PET-OMat-S (machine-learned potential) run on Y2IrSi in Amm2 finished: B0 = 93 GPa
DFT (PBEsol) run on ordered IrRhZnAl0.5In0.5 in P-42m, No. 111 finished: B0 = 212 GPa
DFT (PBEsol) run on La4CoBiSb in Amm2, No. 38 finished: B0 = 52 GPa
MACE-MPA-0 (machine-learned potential) run on MnPtCo2Ni4B8 in Cm, No. 8 finished: B0 = 242 GPa
PET-MAD-S 1.6 (machine-learned potential) run on Li2RaGeTeSe3 in Cm, No. 8 finished: B0 = 29 GPa
DFT (PBEsol) run on Ti3Pd7 in C2/m, No. 12 finished: B0 = 199 GPa
vdW-DF-C09 run on TlInCl6 in C2, No. 5 finished: B0 = 18 GPa
DFT (PBEsol) run on In2GaAs2Sb in P-3m1 finished: B0 = 67 GPa
DFT (PBEsol) run on ordered CoGa0.2Al0.8 in P4/mmm, No. 123 finished: B0 = 196 GPa
DFT (PBEsol) run on NbAu2Ag in P4/mmm, No. 123 finished: B0 = 167 GPa
DFT (PBEsol) run on MgZr2Mo in P4/mmm, No. 123 finished: B0 = 92 GPa
DFT (PBEsol) run on CuAlSeS in Cc, No. 9 finished: B0 = 81 GPa
PET-OMat-S (machine-learned potential) run on ordered Ba1.5Sr0.5NiH4 in Amm2, No. 38 finished: B0 = 30 GPa
DFT (PBEsol) run on SrPb2Se3 in Immm finished: B0 = 51 GPa
MACE-MPA-0 (machine-learned potential) run on TiCoIr in Imma, No. 74 finished: B0 = 229 GPa
MACE-MPA-0 (machine-learned potential) run on SrCaY4O8 in F-43m finished: B0 = 107 GPa
DFT (PBEsol) run on CaVCrB6 in Imm2, No. 44 finished: B0 = 215 GPa
PET-OMAD-S (machine-learned potential) run on SrAgAl6 in P4/mmm, No. 123 finished: B0 = 62 GPa
DFT (PBEsol) run on Zr2In in Cmcm, No. 63 finished: B0 = 108 GPa
DFT (PBEsol) run on LaYBi in I4/mmm, No. 139 finished: B0 = 57 GPa
DFT (PBEsol) run on MgZn2HgTe4 in I-4 finished: B0 = 44 GPa
DFT (PBEsol) run on K2PdSe2 in Cmc2_1, No. 36 finished: B0 = 30 GPa
PET-OMat-S (machine-learned potential) run on Ru5Co7 in P-6m2 finished: B0 = 217 GPa
DFT (r2SCAN) run on Sr2Ag in C2/m, No. 12 finished: B0 = 19 GPa
PET-OMAD-S (machine-learned potential) run on La2Ir2Ga3 in C2/m, No. 12 finished: B0 = 103 GPa
SevenNet-l3i5 (machine-learned potential) run on AuNiBi2 in P-3m1, No. 164 finished: B0 = 80 GPa
DFT (PBEsol) run on ordered GaP0.6As0.4 in Cm, No. 8 finished: B0 = 78 GPa
rVV10 run on Mn3PtS8 in R-3m, No. 166 finished: B0 = 40 GPa
EAM (force field) run on CoPt3Ni3 in Imm2, No. 44 finished: B0 = 204 GPa
MACE-MPA-0 (machine-learned potential) run on Cu4AlGa3Se2Te6 in P1 finished: B0 = 47 GPa
DFT (PBEsol) run on CsF2 in I4/mmm finished: B0 = 23 GPa
DFT (PBEsol) run on Sc6GeTe5 in C2/m, No. 12 finished: B0 = 69 GPa